Simulation summary

PBEsol on HSE06 geometries gives B on Si's site next to F on O's site in α-quartz SiO2 (P3221) (charge -1, spin 1/2, about C1 symmetry, nucleus: O with 2 Si at 1.60 to 1.65 Å, 1.65 Å from the atom with the most spin, the higher in isotropic coupling's size of 2 such) (remark: this charge is never the stable one) a ¹⁷O Fermi contact term of -65.3 MHz, an anisotropic ¹⁷O hyperfine coupling constant b (A∥ = a + 2b) of -5.32 MHz, a ¹⁷O quadrupole coupling constant of -5.28 MHz and a ∫(ρ↑ − ρ↓) dV over the atom's Voronoi cell of 0.040 electrons.
PBEsol on HSE06 geometries gives an Al–F defect pair (AlHf–FO) in m-hafnium oxide (charge +1, spin 1/2, on the O site with 3 Hf at a mean 2.08 Å, about C1 symmetry, nucleus: O with 3 Hf at 2.05 to 2.15 Å, 2.67 Å from the atom with the most spin) (remark: a lower, rearranged state exists) a ¹⁷O Fermi contact term of -7.47 MHz, an anisotropic ¹⁷O hyperfine coupling constant b (A∥ = a + 2b) of -16.0 MHz and a ∫(ρ↑ − ρ↓) dV over the atom's Voronoi cell of 0.103 electrons.